At the rev-vdW-DF2 level, the surface reaction CHCHCHCC(a) → CHCHCH(a) + C2(a) over Si-terminated PtSi(011) (axes b < a < c) (remark: not checked against measurements; the surface itself rearranges) shows a reaction energy for separately adsorbed reactants and products of 1.13 eV.